GeN2Ti3 (space group P6_3/mmc)
functional: GGA-PBEsol
formation energy from the elements: -1.6 eV/atom